Relaxed structures from a DFT study of these cases:
- N on O's site with added H near the interface of amorphous HfO2 on amorphous In3GaZn2O8
- N on O's site near the interface of amorphous HfO2 on amorphous In3GaZn2O8

They can include metastable forms and reference structures, such as a clean host or a free molecule. Learned potentials proposed many of the starting structures, and made any amorphous part.

A periodic cell (Ga10HHf40In30NO159Zn20, charge +4, net moment 2 μB), relaxed in r2SCAN:
261
Lattice="11 0 0 0 11 0 0 0 26.6804" pbc="T T T"
In 1.702 9.231 0.255
O 4.337 5.795 0.352
O 5.066 10.933 0.481
Ga 0.808 4.062 0.733
O 3.45 8.264 0.751
In 9.614 1.809 0.928
O 10.469 5.366 0.926
Zn 4.978 1.748 1.053
O 0.411 7.74 1.143
O 6.998 5.338 1.423
Zn 6.905 7.403 1.434
O 7.386 9.632 1.487
O 8.854 7.334 1.716
In 9.588 9.376 1.778
In 1.831 0.919 1.947
O 0.549 2.596 1.922
O 0.663 10.177 1.907
Zn 5.696 4.062 2.013
O 1.922 5.03 1.97
In 4.829 9.477 1.96
In 3.615 6.519 2.126
Zn 7.181 0.421 2.2
In 8.841 5.199 2.333
O 9.21 0.383 2.443
O 3.511 2.104 2.406
Ga 0.698 6.404 2.418
O 6.347 2.227 2.455
O 9.105 3.155 2.813
O 5.367 7.595 2.788
O 3.084 10.381 2.946
Zn 2.989 3.772 3.217
O 4.595 4.959 3.388
O 2.07 7.269 3.382
O 5.728 10.679 3.537
O 10.498 5.804 3.686
In 1.507 9.204 3.684
Zn 4.199 0.849 3.8
Zn 7.6 2.433 3.883
O 10.252 9.066 3.928
In 10.951 3.378 3.973
O 0.63 1.261 4.281
O 7.908 5.549 4.293
In 9.901 0.114 4.45
In 5.8 6.429 4.56
In 9.212 7.333 4.584
O 1.848 3.845 4.767
O 7.946 0.624 4.853
O 7.249 7.975 4.977
In 6.567 9.841 5.238
O 3.466 1.279 5.497
O 7.02 3.046 5.671
O 9.776 3.577 5.733
O 3.905 6.843 5.747
O 1.823 9.309 5.787
Ga 8.098 4.562 5.872
In 2.652 5.186 6.093
In 1.506 1.042 6.181
O 6.315 5.407 6.378
O 4.734 9.618 6.44
O 10.576 0.002 6.534
O 9.921 7.743 6.529
Ga 3.309 8.408 6.509
In 7.646 1.336 6.791
Zn 5.451 3.527 6.832
Ga 4.242 0.351 6.873
Zn 0.203 9.13 6.892
O 7.403 10.276 7.133
O 1.014 5.451 7.329
O 5.59 1.466 7.371
O 3.797 4.187 7.506
In 10.677 3.906 7.627
O 8.767 5.122 7.64
O 2.746 0.303 7.941
O 0.786 2.145 7.93
Zn 6.1 6.346 7.924
Ga 9.198 6.916 7.937
O 8.824 2.134 8.261
O 2.806 8.028 8.277
In 10.312 0.595 8.576
O 7.571 7.458 8.694
Zn 1.505 6.612 8.76
O 6.171 3.649 8.939
O 0.42 9.674 8.863
In 7.038 9.522 8.971
Zn 5.638 1.74 9.289
Zn 2.136 1.906 9.316
O 10.558 7.015 9.288
In 8.116 3.807 9.408
In 2.462 9.836 9.471
In 4.2 4.414 9.579
O 9.012 10.033 9.559
O 5.315 6.32 9.651
O 10.13 4.204 9.834
O 3.953 2.347 9.928
O 6.558 0.308 10.143
O 2.611 5.734 10.173
Ga 10.327 8.798 10.175
O 4.449 9.453 10.223
O 10.217 1.265 10.589
In 3.813 7.452 10.649
O 2.165 0.446 10.776
Ga 9.888 5.903 10.778
In 6.947 6.97 10.955
O 1.961 8.338 11.044
O 1.62 3.053 11.089
O 8.045 5.236 11.127
O 6.881 8.992 11.138
In 8.481 0.293 11.172
O 9.163 7.604 11.23
O 7.68 2.465 11.406
Ga 5.53 10.255 11.502
In 10.67 3.045 11.78
Zn 0.617 0.314 11.856
H 5.969 1.819 11.944
In 3.334 1.966 11.938
O 10.668 9.597 11.923
O 4.003 4.116 12.015
In 2.018 4.901 12.068
O 10.869 5.271 12.188
O 5.131 6.853 12.346
O 5.407 1.152 12.373
N 8.416 2.855 12.357
In 1.2 8.357 12.95
O 7.981 10.64 13.043
Zn 8.031 4.846 13.109
In 8.969 8.689 13.051
O 10.769 1.427 13.183
Ga 4.891 5.183 13.202
O 5.164 9.9 13.378
O 2.111 6.464 13.506
O 2.603 0.981 13.588
O 6.361 4.244 13.706
O 7.588 7.35 13.825
O 1.147 3.819 13.866
O 10.539 7.559 13.948
Zn 5.779 8.04 13.876
Hf 6.345 0.429 14.359
O 9.323 4.646 14.436
Zn 3.395 10.382 14.403
Hf 0.128 5.636 14.459
O 2.27 8.792 14.684
Zn 9.752 0.695 14.809
Hf 1.166 1.977 14.771
O 4.298 5.35 14.95
O 5.245 1.982 15.097
Hf 3.101 6.992 15.425
O 0.462 10.914 15.362
O 8.027 0.39 15.471
Zn 8.323 6.768 15.563
O 4.887 8.021 15.575
O 10.414 2.406 15.703
Hf 5.837 3.95 15.749
O 1.541 5.807 15.996
O 5.639 10.677 16.035
O 2.466 2.467 16.223
O 7.513 2.836 16.331
O 10.048 6.013 16.284
O 3.029 10.819 16.297
O 6.992 5.474 16.354
Hf 9.276 3.922 16.458
Hf 1.338 9.754 16.741
Hf 4.293 1.283 16.848
O 7.659 8.007 16.957
Hf 5.794 8.924 17.185
O 4.698 3.464 17.316
O 2.488 7.885 17.277
Hf 7.824 1.016 17.403
O 10.794 8.334 17.398
O 0.111 4.125 17.628
O 9.494 10.742 17.686
Hf 0.635 6.464 17.753
Hf 1.99 3.372 17.942
O 5.929 1.294 18.248
O 8.619 4.675 18.223
O 9.237 2.131 18.291
Hf 9.024 8.856 18.334
Hf 7.077 6.03 18.351
O 5.285 7.372 18.362
O 4.488 9.895 18.501
O 7.198 10.065 18.45
O 1.288 10.699 18.5
O 3.362 1.93 18.666
O 2.186 5.2 18.771
O 0.897 2.157 19.147
Hf 10.487 0.587 19.281
Hf 5.241 3.026 19.446
O 5.987 4.841 19.364
Hf 3.608 8.153 19.399
Hf 10.049 3.708 19.481
O 10.667 5.886 19.534
O 8.332 7.225 19.462
O 1.483 7.718 19.723
O 10.009 9.503 19.999
Hf 5.884 10.693 20.023
Hf 2.508 0.697 20.102
O 6.841 2.434 20.459
O 4.524 1.043 20.707
O 9.822 1.962 20.733
O 8.699 4.536 20.747
Hf 1.526 5.788 20.694
O 3.623 6.599 20.697
O 2.715 9.713 20.729
O 5.078 9.027 20.883
O 0.644 0.194 21.027
O 0.486 4.005 21.063
O 4.311 3.69 21.157
Hf 9.281 6.38 21.16
Hf 0.702 9.082 21.203
O 7.338 10.652 21.342
O 2.309 1.936 21.728
O 0.104 6.983 21.897
Hf 7.48 3.47 21.977
Hf 0.322 2.147 22.106
O 7.993 7.631 22.076
Hf 4.406 5.485 22.25
O 6.42 5.193 22.395
O 2.265 5.621 22.573
Hf 3.902 9.112 22.585
Hf 4.157 2.147 22.669
Hf 8.204 9.539 22.652
O 1.961 8.547 22.819
O 10.22 9.397 22.792
O 4.189 0.013 23.101
O 8.87 5.413 23.105
O 6.204 2.34 23.241
O 8.913 2.622 23.255
O 4.827 7.367 23.278
O 0.612 0.663 23.735
O 4.062 4.036 23.664
O 0.451 3.248 23.83
Hf 7.242 6.604 23.794
Hf 1.348 6.86 23.849
O 8.625 10.916 24.247
O 7.273 8.662 24.262
Hf 9.729 4.192 24.526
O 3.24 1.825 24.585
Hf 7.549 1.683 24.655
Hf 10.509 10.237 24.691
O 3.708 9.168 24.848
O 6.125 0.2 24.916
O 10.923 5.9 24.928
O 5.74 5.788 24.999
O 2.803 6.278 25.075
Hf 4.115 0.081 25.236
O 0.57 8.483 25.25
Hf 1.184 1.882 25.276
O 8.037 3.49 25.477
O 8.372 6.275 25.532
Hf 3.845 4.351 25.633
Hf 4.485 7.383 25.603
Hf 7.263 9.88 26.072
O 10.849 0.549 26.21
O 10.587 3.107 26.195
O 9.275 9.126 26.237
O 2.162 3.503 26.289
Zn 6.877 4.799 26.257
Hf 10.029 7.09 26.368
O 2.384 0.288 26.514
O 7.915 0.943 26.635
O 6.039 8.275 26.559
O 5.237 3.312 26.668

A periodic cell (Ga10HHf40In30NO159Zn20, charge +4), relaxed in r2SCAN:
261
Lattice="11 0 0 0 11 0 0 0 26.6804" pbc="T T T"
O 4.339 5.8 0.347
In 1.702 9.233 0.256
O 5.067 10.935 0.478
Ga 0.807 4.064 0.732
O 3.453 8.269 0.746
In 9.614 1.812 0.928
O 10.469 5.369 0.923
Zn 4.981 1.75 1.054
O 0.412 7.742 1.14
O 7 5.341 1.419
Zn 6.905 7.406 1.43
O 7.386 9.638 1.485
O 8.854 7.338 1.701
In 9.588 9.379 1.778
In 1.832 0.921 1.947
O 0.549 2.598 1.922
O 0.664 10.178 1.908
Zn 5.699 4.064 2.01
O 1.922 5.035 1.966
In 4.827 9.483 1.959
In 3.615 6.523 2.121
Zn 7.183 0.422 2.207
In 8.842 5.205 2.334
O 9.211 0.387 2.446
O 3.513 2.105 2.406
Ga 0.699 6.408 2.417
O 6.352 2.231 2.451
O 9.106 3.16 2.81
O 5.367 7.6 2.783
O 3.083 10.384 2.948
Zn 2.99 3.777 3.213
O 4.595 4.964 3.38
O 2.072 7.275 3.377
O 5.725 10.684 3.537
O 10.497 5.814 3.684
In 1.506 9.208 3.69
Zn 4.194 0.852 3.806
Zn 7.603 2.439 3.882
O 10.248 9.07 3.928
In 10.949 3.38 3.977
O 0.632 1.265 4.29
O 7.907 5.555 4.292
In 9.902 0.119 4.457
In 5.796 6.433 4.554
In 9.21 7.337 4.591
O 1.848 3.852 4.76
O 7.944 0.628 4.853
O 7.244 7.979 4.982
In 6.563 9.846 5.239
O 3.467 1.289 5.503
O 7.013 3.047 5.667
O 9.77 3.585 5.729
O 3.9 6.845 5.75
O 1.819 9.306 5.792
Ga 8.092 4.566 5.875
In 2.643 5.187 6.095
In 1.503 1.055 6.197
O 6.304 5.402 6.365
O 4.731 9.625 6.446
O 10.57 0.014 6.543
O 9.918 7.753 6.533
Ga 3.308 8.41 6.513
In 7.646 1.347 6.792
Zn 5.449 3.523 6.831
Ga 4.239 0.36 6.88
Zn 0.198 9.144 6.897
O 7.398 10.288 7.132
O 1.003 5.439 7.331
O 5.591 1.467 7.394
O 3.796 4.184 7.499
In 10.644 3.905 7.642
O 8.748 5.129 7.642
O 2.74 0.313 7.94
O 0.773 2.153 7.946
Zn 6.103 6.352 7.901
Ga 9.195 6.914 7.935
O 8.839 2.162 8.238
O 2.81 8.027 8.286
In 10.296 0.607 8.592
O 7.563 7.469 8.683
Zn 1.503 6.606 8.752
O 0.427 9.689 8.863
O 6.172 3.651 8.961
In 7.022 9.541 8.965
Zn 5.627 1.746 9.313
O 10.56 7.022 9.283
Zn 2.085 1.935 9.36
In 8.117 3.773 9.475
In 2.466 9.851 9.466
O 9.014 10.01 9.537
In 4.203 4.413 9.567
O 5.309 6.327 9.625
O 10.121 4.226 9.843
O 3.924 2.351 9.935
O 6.607 0.345 10.173
O 2.612 5.727 10.164
Ga 10.34 8.791 10.16
O 4.466 9.476 10.2
O 10.148 1.28 10.612
In 3.816 7.458 10.624
O 2.152 0.446 10.78
Ga 9.886 5.904 10.778
In 6.953 6.973 10.896
O 1.982 8.349 11.044
O 6.879 8.999 11.121
In 8.513 0.182 11.214
O 1.531 3.015 11.151
O 8.051 5.25 11.183
O 9.156 7.61 11.22
O 7.59 2.596 11.461
Ga 5.531 10.265 11.505
Zn 0.593 0.343 11.839
H 6 1.798 11.941
In 3.319 1.963 11.948
In 10.552 3.081 11.916
O 10.669 9.593 11.906
O 3.986 4.103 12.014
In 1.998 4.881 12.043
O 10.894 5.346 12.196
O 5.144 6.844 12.322
O 5.415 1.144 12.373
N 8.334 2.656 12.459
In 1.215 8.352 12.944
In 8.993 8.638 13.065
O 7.994 10.549 13.082
O 10.734 1.369 13.218
Zn 7.995 5.149 13.213
Ga 4.897 5.168 13.18
O 5.188 9.886 13.377
O 2.118 6.445 13.504
O 2.61 0.964 13.598
O 6.395 4.269 13.69
O 7.613 7.239 13.81
O 1.109 3.788 13.861
Zn 5.791 8.012 13.853
O 10.559 7.569 13.973
Hf 6.366 0.441 14.349
O 9.351 4.575 14.385
Hf 0.145 5.62 14.444
Zn 3.423 10.367 14.409
O 2.294 8.78 14.673
Zn 9.751 0.651 14.845
Hf 1.161 1.94 14.777
O 4.307 5.338 14.931
O 5.25 1.991 15.084
Hf 3.112 6.978 15.412
O 0.471 10.887 15.38
O 8.023 0.372 15.492
Zn 8.342 6.785 15.614
O 4.908 8.006 15.558
O 10.422 2.373 15.731
Hf 5.846 3.949 15.732
O 1.55 5.793 15.99
O 5.625 10.681 16.013
O 2.468 2.468 16.212
O 10.048 5.99 16.25
O 7.515 2.832 16.333
O 6.991 5.481 16.348
O 3.03 10.819 16.3
Hf 9.284 3.9 16.44
Hf 4.296 1.292 16.832
Hf 1.356 9.738 16.752
O 7.667 8.035 16.941
Hf 5.791 8.931 17.172
O 4.708 3.468 17.305
O 2.494 7.873 17.268
Hf 7.823 1.017 17.412
O 10.791 8.318 17.398
O 0.114 4.129 17.621
Hf 0.641 6.452 17.746
O 9.496 10.743 17.693
Hf 1.991 3.371 17.932
O 5.923 1.291 18.24
O 8.626 4.676 18.203
O 9.239 2.134 18.294
Hf 9.028 8.859 18.339
Hf 7.075 6.021 18.351
O 5.294 7.372 18.35
O 7.195 10.066 18.447
O 4.49 9.888 18.496
O 1.291 10.69 18.506
O 3.364 1.933 18.658
O 2.188 5.198 18.765
O 0.899 2.156 19.137
Hf 10.491 0.591 19.282
Hf 5.24 3.02 19.441
O 5.99 4.836 19.367
Hf 3.619 8.148 19.4
Hf 10.05 3.713 19.473
O 10.67 5.889 19.527
O 8.33 7.222 19.453
O 1.493 7.717 19.72
O 10.011 9.5 20.003
Hf 5.883 10.689 20.019
Hf 2.511 0.698 20.097
O 6.845 2.428 20.448
O 4.525 1.043 20.7
O 9.825 1.966 20.731
O 8.695 4.541 20.733
Hf 1.531 5.788 20.69
O 3.631 6.589 20.69
O 2.72 9.715 20.728
O 5.08 9.021 20.879
O 0.647 0.196 21.026
O 0.488 4.008 21.056
O 4.317 3.688 21.156
Hf 9.284 6.381 21.155
Hf 0.708 9.083 21.2
O 7.339 10.649 21.338
O 2.311 1.939 21.722
O 0.109 6.984 21.889
Hf 7.483 3.467 21.967
Hf 0.324 2.151 22.105
O 7.997 7.632 22.069
Hf 4.411 5.483 22.25
O 6.425 5.191 22.392
O 2.269 5.622 22.569
Hf 3.905 9.115 22.585
Hf 8.21 9.539 22.647
Hf 4.159 2.148 22.666
O 1.965 8.548 22.817
O 10.226 9.397 22.791
O 4.192 0.016 23.097
O 8.878 5.417 23.095
O 6.207 2.339 23.232
O 8.915 2.626 23.248
O 4.831 7.367 23.273
O 0.613 0.667 23.733
O 4.064 4.035 23.663
O 0.452 3.252 23.827
Hf 7.247 6.604 23.788
Hf 1.351 6.861 23.847
O 8.629 10.919 24.239
O 7.279 8.663 24.256
Hf 9.729 4.197 24.523
Hf 7.552 1.684 24.649
O 3.24 1.825 24.582
Hf 10.512 10.239 24.689
O 3.713 9.171 24.842
O 6.127 0.203 24.912
O 10.926 5.902 24.927
O 5.744 5.791 24.994
O 2.806 6.28 25.07
Hf 4.117 0.083 25.235
O 0.573 8.486 25.247
Hf 1.184 1.884 25.275
O 8.035 3.493 25.469
O 8.378 6.27 25.522
Hf 3.845 4.353 25.632
Hf 4.489 7.386 25.599
Hf 7.266 9.884 26.07
O 10.852 0.551 26.209
O 10.587 3.109 26.192
O 9.277 9.13 26.233
O 2.162 3.506 26.287
Zn 6.879 4.801 26.254
Hf 10.029 7.093 26.367
O 2.385 0.289 26.513
O 7.92 0.945 26.628
O 6.044 8.277 26.553
O 5.237 3.314 26.667

A periodic cell (Ga10HHf40In30NO159Zn20, charge +3, net moment 1 μB), relaxed in r2SCAN:
261
Lattice="11 0 0 0 11 0 0 0 26.6804" pbc="T T T"
O 4.333 5.793 0.348
In 1.701 9.229 0.254
O 5.066 10.926 0.479
Ga 0.806 4.059 0.733
O 3.448 8.26 0.747
In 9.609 1.807 0.93
O 10.469 5.364 0.924
Zn 4.985 1.741 1.055
O 0.406 7.74 1.136
O 6.997 5.33 1.421
Zn 6.9 7.396 1.431
O 7.385 9.63 1.486
O 8.851 7.327 1.682
In 9.586 9.368 1.779
O 0.547 2.593 1.919
O 0.663 10.173 1.906
In 1.829 0.916 1.957
Zn 5.702 4.053 2.018
O 1.92 5.025 1.969
In 4.829 9.471 1.96
In 3.615 6.511 2.126
Zn 7.185 0.408 2.226
In 8.84 5.202 2.338
O 9.212 0.377 2.445
O 3.514 2.099 2.406
Ga 0.695 6.402 2.41
O 6.353 2.219 2.458
O 9.104 3.153 2.803
O 5.365 7.588 2.782
O 3.085 10.376 2.941
Zn 2.993 3.769 3.222
O 4.598 4.952 3.38
O 2.066 7.27 3.363
O 5.73 10.67 3.539
O 10.495 5.81 3.681
In 1.506 9.202 3.685
Zn 4.202 0.841 3.801
Zn 7.607 2.437 3.89
O 10.246 9.055 3.918
In 10.95 3.371 3.975
O 0.637 1.253 4.271
O 7.906 5.545 4.295
In 9.905 0.105 4.455
In 5.793 6.43 4.571
In 9.215 7.325 4.607
O 1.847 3.841 4.763
O 7.95 0.623 4.856
O 7.251 7.979 4.947
In 6.57 9.839 5.25
O 3.469 1.271 5.494
O 7.017 3.044 5.668
O 9.776 3.573 5.722
O 3.882 6.835 5.703
O 1.827 9.29 5.775
Ga 8.092 4.561 5.881
In 2.636 5.184 6.104
In 1.511 1.059 6.182
O 6.305 5.412 6.38
O 4.729 9.612 6.426
O 9.923 7.742 6.539
Ga 3.313 8.392 6.501
O 10.599 10.982 6.516
In 7.635 1.333 6.801
Zn 5.45 3.53 6.837
Ga 4.238 0.341 6.877
Zn 0.23 9.108 6.904
O 7.397 10.27 7.14
O 0.993 5.452 7.325
O 5.58 1.465 7.366
O 3.789 4.19 7.503
In 10.653 3.897 7.64
O 8.752 5.12 7.626
O 2.741 0.292 7.938
O 0.8 2.148 7.921
Ga 9.209 6.899 7.949
Zn 6.171 6.274 7.986
O 8.855 2.13 8.232
O 2.799 8.015 8.259
In 10.321 0.567 8.546
O 7.589 7.447 8.704
Zn 1.494 6.604 8.769
O 6.179 3.664 8.895
O 0.425 9.653 8.861
In 7.03 9.49 8.982
Zn 5.633 1.753 9.29
Zn 2.12 1.902 9.347
O 10.555 7.02 9.303
In 8.117 3.739 9.48
In 2.471 9.822 9.472
In 4.206 4.425 9.577
O 8.997 10.031 9.557
O 5.344 6.3 9.7
O 10.142 4.232 9.796
O 3.95 2.371 9.927
O 6.527 0.284 10.099
O 2.613 5.735 10.166
Ga 10.303 8.797 10.175
O 4.461 9.437 10.203
O 10.314 1.184 10.541
In 3.832 7.445 10.663
O 2.239 0.433 10.795
Ga 9.867 5.896 10.798
O 1.992 8.338 11.048
In 8.477 0.374 11.128
O 1.607 3.034 11.109
O 8.043 5.215 11.143
In 6.959 6.957 11.055
O 9.145 7.605 11.246
O 6.863 8.983 11.153
O 7.714 2.416 11.252
Ga 5.533 10.271 11.485
In 10.632 2.994 11.734
Zn 0.661 0.284 11.831
H 6.09 1.832 11.92
O 10.694 9.573 11.911
In 3.38 1.989 11.951
O 3.977 4.144 12.035
In 1.982 4.901 12.057
O 10.887 5.33 12.197
N 8.542 2.843 12.274
O 5.473 1.202 12.355
O 5.112 6.878 12.389
In 1.204 8.344 12.943
In 8.977 8.743 13.045
O 7.985 10.69 13.004
Zn 8.002 4.517 13.092
O 10.84 1.361 13.187
Ga 4.834 5.218 13.24
O 5.145 9.953 13.37
O 2.131 6.476 13.509
O 2.652 1.039 13.62
O 6.284 4.27 13.753
O 1.133 3.857 13.886
O 7.566 7.501 13.867
Zn 5.756 8.11 13.886
O 10.537 7.595 13.972
Hf 6.363 0.463 14.334
Zn 3.381 10.406 14.401
O 9.259 4.749 14.463
Hf 0.1 5.665 14.45
Hf 1.157 2.013 14.748
O 2.252 8.816 14.691
Zn 9.763 0.709 14.763
O 4.265 5.367 15
O 5.242 1.991 15.113
Hf 3.087 7.012 15.433
O 0.468 10.955 15.417
O 8.049 0.407 15.45
Zn 8.301 6.754 15.515
O 4.867 8.051 15.585
O 10.382 2.447 15.658
Hf 5.813 3.962 15.768
O 1.52 5.836 15.993
O 5.684 10.697 16.039
O 2.455 2.442 16.235
O 7.502 2.849 16.339
O 10.039 6.03 16.313
O 3.059 10.793 16.316
O 6.981 5.481 16.367
Hf 9.264 3.945 16.453
Hf 1.339 9.77 16.741
Hf 4.296 1.277 16.847
O 7.653 7.995 16.974
Hf 5.799 8.935 17.18
O 4.66 3.471 17.334
O 2.496 7.884 17.304
Hf 7.823 1.013 17.383
O 10.802 8.343 17.407
O 0.111 4.117 17.626
Hf 0.625 6.466 17.747
O 9.493 10.738 17.685
Hf 1.996 3.365 17.942
O 8.614 4.672 18.235
O 5.931 1.304 18.253
O 9.234 2.121 18.291
Hf 7.078 6.042 18.349
Hf 9.023 8.853 18.326
O 5.286 7.381 18.368
O 4.495 9.9 18.51
O 7.202 10.072 18.456
O 1.29 10.7 18.515
O 3.36 1.921 18.677
O 2.181 5.199 18.774
O 0.894 2.157 19.154
Hf 10.482 0.584 19.279
Hf 5.235 3.03 19.442
O 5.983 4.844 19.358
Hf 3.602 8.154 19.383
Hf 10.048 3.702 19.473
O 10.665 5.881 19.539
O 8.339 7.226 19.47
O 1.474 7.718 19.735
O 10.004 9.504 20.002
Hf 5.888 10.701 20.021
Hf 2.505 0.694 20.104
O 6.834 2.438 20.467
O 4.523 1.044 20.716
O 9.817 1.958 20.733
Hf 1.523 5.786 20.688
O 3.621 6.607 20.696
O 2.716 9.71 20.731
O 8.703 4.529 20.753
O 5.085 9.035 20.89
O 0.641 0.193 21.033
O 0.482 4.002 21.068
O 4.301 3.692 21.155
Hf 9.281 6.374 21.156
Hf 0.699 9.082 21.2
O 7.34 10.659 21.349
O 2.307 1.935 21.733
O 0.098 6.98 21.904
Hf 7.479 3.472 21.978
Hf 0.318 2.148 22.102
O 7.993 7.627 22.078
Hf 4.4 5.486 22.242
O 6.414 5.194 22.391
O 2.264 5.621 22.57
Hf 3.902 9.112 22.577
Hf 8.203 9.536 22.649
Hf 4.154 2.147 22.665
O 1.96 8.546 22.818
O 10.218 9.395 22.795
O 4.183 0.012 23.103
O 8.861 5.407 23.108
O 6.201 2.342 23.246
O 8.912 2.618 23.256
O 4.826 7.365 23.279
O 0.61 0.661 23.738
O 4.059 4.037 23.661
O 0.448 3.246 23.831
Hf 7.236 6.603 23.791
Hf 1.343 6.859 23.843
O 8.622 10.915 24.244
O 7.269 8.662 24.26
Hf 9.727 4.19 24.525
O 3.239 1.826 24.586
Hf 7.548 1.681 24.653
Hf 10.506 10.236 24.691
O 3.705 9.168 24.849
O 6.122 0.199 24.914
O 10.918 5.899 24.925
O 5.737 5.784 24.998
O 2.799 6.277 25.071
Hf 4.112 0.08 25.235
O 0.568 8.483 25.247
Hf 1.181 1.879 25.277
O 8.035 3.488 25.477
O 8.366 6.273 25.527
Hf 3.845 4.347 25.63
Hf 4.48 7.381 25.599
Hf 7.259 9.881 26.073
O 10.847 0.548 26.212
O 10.584 3.104 26.195
O 9.272 9.127 26.233
O 2.159 3.504 26.285
Zn 6.875 4.797 26.255
Hf 10.021 7.09 26.366
O 2.382 0.287 26.515
O 7.915 0.941 26.631
O 6.036 8.272 26.557
O 5.235 3.306 26.667
